## NiIr3Sc4 (I4/mmm), Ru-on-Ir substitution (site 1 of 2), 1/12 substitution
OFR2 results
density of states within about 0.4 eV of the Fermi energy: 0.423 states/eV per atom

## GaHf3N2 (P63/mmc)
HSE12 results
density of states within about 0.4 eV of the Fermi energy: 0.271 states/eV per atom
isotropic shear modulus μ (Hill approximation): 142.7 GPa
VRH Young's modulus: 346.0 GPa
C11: 402.8 GPa
C12: 98.54 GPa
C13: 118.7 GPa

## In2Sr8P (P-1), neutral Sr vacancy (6-fold site), supercell of 33 atoms
HSE results
density of states within about 0.4 eV of the Fermi energy: 0.675 states/eV per atom

## SnZnCoO4 (Imma), neutral Co vacancy, supercell of 28 atoms
GGA-PBEsol results
density of states within about 0.4 eV of the Fermi energy: 0.183 states/eV per atom
near-EF spin polarization: -61.42 %
cell spin magnetic moment: 3.006 μ_B
highest spin moment of any atom: 2.494 μ_B

## Sr2FeNbO6 (Fm-3m), Ge substituting for Fe, 1 in 4
r²SCAN results
density of states within about 0.4 eV of the Fermi energy: 0.137 states/eV per atom
near-EF spin polarization: -100 %
cell spin magnetic moment: 14 μ_B
highest spin moment of any atom: 4.009 μ_B

## ZnAgBa4 (P4/mmm)
GGA-PBEsol results
density of states within about 0.4 eV of the Fermi energy: 1.016 states/eV per atom
isotropic shear modulus μ (Hill approximation): 10.58 GPa
VRH Young's modulus: 26.14 GPa
C11: 36.07 GPa
C12: 10.14 GPa
C13: 8.41 GPa

## SnHgCu2SeTe3 (Cm)
LDA results
density of states within about 0.4 eV of the Fermi energy: 0.166 states/eV per atom

## SnAu3Ag (Cm)
r²SCAN results
density of states within about 0.4 eV of the Fermi energy: 0.283 states/eV per atom
isotropic shear modulus μ (Hill approximation): 11.01 GPa
VRH Young's modulus: 31.94 GPa
energy of mixing ΔE_mix (reference states: Ag4Sn and Au4Sn, both in space group I4/m): -35.75 meV atom⁻¹
polycrystalline Poisson's ratio ν (Hill average): 0.450
longitudinal wave velocity of the polycrystalline aggregate: 2.879 km/s

## ordered Hf0.75Zr0.25C (Pm-3m), neutral Hf vacancy, supercell of 32 atoms
r2SCAN+SOC results
remark: doubtful: the cell's symmetry or starting geometry may have kept it from a lower structure
density of states within about 0.4 eV of the Fermi energy: 0.237 states/eV per atom

## Hf2S (P63/mmc), Pd-on-Hf substitution, x_Pd = 6.25%
HSE results
density of states within about 0.4 eV of the Fermi energy: 0.318 states/eV per atom

## Zn3AuMg4 (R-3m), Pd-on-Au substitution, 1/4 substitution
r²SCAN results
density of states within about 0.4 eV of the Fermi energy: 0.286 states/eV per atom

## CrSi (P4/nmm), neutral C interstitial, supercell of 32 atoms
vdW-DF-cx results
density of states within about 0.4 eV of the Fermi energy: 0.473 states/eV per atom

## Nb (P63/mmc), Ta substituting for Nb (16-fold site), 1 in 36
GGA-PBEsol results
density of states within about 0.4 eV of the Fermi energy: 0.843 states/eV per atom

## ZnPbAsSb (I212121)
HSE results
density of states within about 0.4 eV of the Fermi energy: 0.078 states/eV per atom

## V3Ti2Si4 (P21/c)
TM results
density of states within about 0.4 eV of the Fermi energy: 0.525 states/eV per atom

## SnCoTi (Pnma), Cd-on-Sn substitution, 1/8 substitution
HSE results
remark: doubtful: the average over energy may be far from the value at the Fermi level itself, and can even change the other way
density of states within about 0.4 eV of the Fermi energy: 0.381 states/eV per atom